Calculations on ordered MgHf0.25Zr0.75RhGa (space group P-43m, No. 215) with rSCAN (remark: doubtful: it includes the strain energy of another functional's geometry) yield a MgHfRhGa–MgZrRhGa mixing energy (F-43m endmembers as reference) of -0.455 meV/atom.